{"compound": "La9Ir2Sn3", "space_group": "P-3m1", "method": "vdW-DF-cx", "average DOS within approximately ±0.4 eV of the Fermi level [states/eV per atom]": 0.972}
{"compound": "Ge2Sn2TeSSe2", "space_group": "Cm", "system": "at 0.5 GPa", "method": "r²SCAN+rVV10", "b [Å]": 4.056, "lattice constant c [Å]": 8.707, "ρ [g cm⁻³]": 5.660, "average nearest-neighbor distance [Å]": 2.630, "shortest Sn–neighbor distance in the first coordination shell [Å]": 2.633, "distance from tin to the furthest atom in its first coordination sphere [Å]": 3.226}
{"compound": "Cd3Zn4SSe6", "space_group": "Cm", "system": "+1.5% uniaxial strain along [010]", "method": "PET-OMat-S (machine-learned potential)", "V/N [Å3/atom]": 25.8}
{"compound": "CrCo2", "space_group": "Pnma", "method": "TM", "remark": "doubtful: it includes the strain energy of another functional's geometry", "E_form [eV/atom]": 0.06}
{"compound": "CoPt2Pd5", "space_group": "I4/mmm", "method": "r2SCAN", "V/N [Å3/atom]": 14.7}
{"compound": "Ca2CdO2I2", "space_group": "C2/m", "method": "r2SCAN", "V/N [Å3/atom]": 24.1}
{"compound": "YCuSi", "space_group": "P4/nmm", "method": "BEEF-vdW", "E_form [eV/atom]": -0.63}
{"compound": "AgCuBi", "space_group": "I4/mmm", "system": "+2.4% uniaxial strain along [100]", "method": "PBEsol+D3(BJ)", "average DOS within approximately ±0.2 eV of the Fermi level [states/eV per atom]": 0.414, "total energy per atom referenced to zero strain [meV atom⁻¹]": 2.608, "σ_uniaxial (tensile > 0) [GPa]": 1.942}
{"compound": "C24H12F6", "space_group": "P-1", "method": "DD-RSH-CAM", "calculated minimum direct band gap [eV]": 3.538}
{"compound": "La2CF2", "space_group": "R-3m", "method": "r²SCAN+D3(BJ)", "remark": "doubtful: two programs disagree under rev-vdW-DF2", "electron effective mass [mₑ]": 0.57}
{"compound": "RuAl2", "space_group": "I4/mmm", "system": "+0.5% uniaxial strain along [001]", "method": "SG4", "V/N [Å3/atom]": 13.7}
{"compound": "LaAgSb", "space_group": "P6_3/mmc", "method": "HSE06", "calculated band-gap energy [eV]": 0.00}
{"compound": "SrGa2O4", "space_group": "Pnma", "method": "r2SCAN", "electron effective mass [mₑ]": 0.30}
{"compound": "HfTaSi3C5", "space_group": "Cm", "method": "LDA", "remark": "doubtful: it includes the strain energy of another functional's geometry", "E_form [eV/atom]": -0.02}
{"compound": "Pd5AuBi4", "space_group": "Immm", "system": "at 6 GPa", "method": "BEEF-vdW", "V/N [Å3/atom]": 21.1}
{"compound": "CaTiPb2O6", "space_group": "F-43m", "method": "OFR2", "optical absorption threshold at 10 per micron [eV]": 3.216, "589 nm reflectivity [%]": 22.32, "RI at 589 nm": 2.791, "optical constant k at λ = 589 nm": 0.000, "RI at 193 nm": 2.000, "optical constant k at λ = 193 nm": 1.579}
{"compound": "Au2AgSn", "space_group": "P4/mmm", "method": "HSE12s", "calculated band-gap energy [eV]": 0.00}
{"compound": "C6H12N2S4", "space_group": "P-1", "system": "at 1 GPa", "method": "r²SCAN+D3(BJ)", "distance from hydrogen to the furthest atom in its first coordination sphere [Å]": 1.090, "relative change in volume ΔV/V0 [%]": -5.202}
{"compound": "C6H6IP", "space_group": "P2_1/m", "system": "-2.4% uniaxial strain along [010]", "method": "r²SCAN+D3(BJ)", "harmonic average of the effective mass of holes over crystal directions [mₑ]": 2.812, "total energy per atom referenced to zero strain [meV atom⁻¹]": 0.367, "σ_uniaxial (tensile > 0) [GPa]": -0.405}
{"compound": "Pb2MgZn3S6", "space_group": "Pm", "method": "GLLB-SC", "remark": "doubtful", "electron effective mass [mₑ]": 0.64}
{"compound": "Ta3V3N10", "space_group": "Amm2", "system": "+0.5% biaxial strain in the (001) plane", "method": "r2SCAN", "V/N [Å3/atom]": 11.9}
{"compound": "NaAg2AlF6", "space_group": "Fm-3m", "system": "at 4.5 GPa", "method": "PBEsol+D3(BJ)", "electron effective mass [mₑ]": 0.45}
{"compound": "MgY2Zn2Cd2", "space_group": "P-1", "system": "P-1 order with 43% unlike pairs", "method": "WC", "average DOS within approximately ±0.4 eV of the Fermi level [states/eV per atom]": 0.624}
{"compound": "D024 TiPt3", "method": "HSE06", "average DOS within approximately ±0.4 eV of the Fermi level [states/eV per atom]": 0.237}